Calculated properties

| Crystal | System | Theory | Remark | Result |
|---|---|---|---|---|
| low-density a-InGaZnO4 (ρ = 5.24 g/cm³) | O atom (bonded to 1 In and 2 Ga; 2.62 Å from the defect) at an O vacancy holding one H (charge -1; as H on metal; the missing O was bonded to 1 In, 1 Ga and 1 Zn; nearest metals Ga at 1.8 Å, Zn at 2.1 Å, In at 2.3 Å, Zn at 2.9 Å and Zn at 3.2 Å) | HSE06 on r2SCAN geometries | such values missed their lab check; a learned potential made the glass; it may ionize in a larger cell; metals trap two of the electrons, and in HSE06 such forms are almost never as stable as charge +1 | ¹⁷O quadrupole coupling constant (C_Q) 6.06 MHz |
| SiO2 film on a relaxed Si0.75Ge0.25(001) substrate | O atom (bonded to 2 Si at 1.62 Å with an angle of 142°; 5.5 Å into the amorphous SiO2 from the interface) in a stack | r2SCAN ΔSCF on HSE06 geometries | atoms' shifts narrowly missed their lab check; one small model of the interface; the alloy is an ordered stand-in | O 1s binding energy shift relative to the average inside the amorphous SiO2 0.09 eV |
| RuOF4 + Al(CH3)3 → RuO(CH3)F3 + Al(CH3)2F (gas-phase ligand exchange) | - | r2SCAN-D4//ωB97X-D3(BJ) | not checked against measurements | heat of reaction ΔH at 298 K -219.4 kJ mol⁻¹ |
| free-standing (001) slab of tetragonal (P42/nmc) HfO2 with 6 cation layers | indices for (a, b, c) = (3.6, 3.6, 5.2) Å, substitutional NH on O sites, 1 per 25 Å² on each side | r2SCAN+rVV10 | not checked against measurements; it may have no barrier to the lower form; only metastable | mean cation Bader charge Q_B in cation layer 1 from the surface, averaged over the upper and lower faces 2.55 e; mean cation Bader charge Q_B in cation layer 2 from the surface, averaged over the upper and lower faces 2.66 e; mean cation Bader charge Q_B in cation layer 3 from the surface, averaged over the upper and lower faces 2.66 e |
| a shorted capacitor of tetragonal (P4mm) PbTiO3 (001) between Pt(001) electrodes | 16 cation planes thick, ending in TiO2 below and PbO above, fcc Pt strained to fit the film, abrupt single-domain model, polarized toward the top interface, planes counted from the interface that the polarization points away from | r2SCAN+rVV10 | not checked against measurements | cation–anion polar displacement along the film normal in cation plane 13 0.35 Å; cation–anion polar displacement along the film normal in cation plane 14 0.49 Å; cation–anion polar displacement along the film normal in cation plane 15 0.35 Å; cation–anion polar displacement along the film normal in cation plane 16 0.51 Å |
| Al2O3 in the amorphous state | reaction Al-O + H2O → Al-OH + H-O of one molecule with one Al-O bond, breaking one 1.83 Å bond picked so that both TS and product lie low in energy, where the target Al has 5 bonds to O and the outgoing O has 3 to Al, the breaking one meeting the others at 118° and 148° | r2SCAN on r2SCAN+rVV10 geometries | barely checked against measurements; a learned potential made the glass; other bonds change too; probably about 0.2 eV too low, to judge by coupled cluster on molecules; the search is unsure in glasses with a metal; includes a lasting rearrangement of the glass | energy of the transition state with respect to the separated reactants (free molecule and glass) -0.67 eV |
| the reaction Ta((CH3)3CN)(N(CH3)2)3(NH)* → Ta((CH3)3CN)(N(CH3)2)3* + NH* on N-terminated ε-TaN(10-11) | - | RPBE//rev-vdW-DF2 | this method puts whole depositions too far uphill | surface reaction energy ΔE, each adsorbate in its own cell -0.69 eV |
| reaction (EtCp)* → cyclo[C(CHCH3)CHCHCHCH]* + H* on Al-terminated RuAl(100) | - | rev-vdW-DF2 | this method missed its lab check | reaction barrier measured from the adsorbed reactant 1.01 eV |
| HfO2 (polar orthorhombic Pca2₁) doped with Sr on 3.12% of the cation sublattice and charge-balanced by vacancies on 1.56% of O sites | (001) film, in-plane biaxial strain +1%, a single quasi-random Hf31SrO63 configuration | r2SCAN+rVV10 | - | mass per unit volume 10.169 g cm⁻³; effective polar-mode frequency 294 cm⁻¹ |
| reaction Mo((CH3)3CN)(NH)* → Mo((CH3)3CN)* + NH* on Mo/N-terminated β-Mo2N(001) | - | rev-vdW-DF2 | - | stretched Mo-N bond length in the TS geometry (bond breaking) 2.77 Å; ν_imag of the transition state (magnitude, slab frozen) 203 cm⁻¹; net charge on the adsorbate at the saddle point (Bader partitioning) -0.98 e; zero-point energy contribution to the forward activation barrier -0.02 eV |
| freestanding (11-20)-oriented film of wurtzite ZnO (P63mc, 10 cation layers thick) | H2O coverage of 2 per 29 Å² on each side | r2SCAN+rVV10 | not checked against measurements | in-plane surface stress τ in the direction of the 5.20 Å cell vector (positive in tension) 0.94 N/m; surface stress f_⊥ (perpendicular to the 5.20 Å cell edge, positive for tension) 3.43 N/m; magnitude of the shear component of the surface stress along the 5.20 Å axis 0.00 N/m |
| hydroxylated (-111) face of monoclinic-phase ZrO2 bearing 4.5 bridging OH groups per square nanometer | C atom (in C9H17N2Zr; bonded to 3 H and N; one of 4 alike) of the adsorbed product of the step O-H* + ZrCp(NMe2)3 → O-Zr(C5H5)(NMe2)2* + HNMe2, surface coverage 0.75 nm⁻² | PBEsol ΔSCF on r2SCAN+rVV10 geometries | not checked against measurements; the product may have lower forms | shift in C 1s binding energy from that of C bonded to 3 H and N in tris(dimethylamido)cyclopentadienylzirconium vapour -0.90 eV |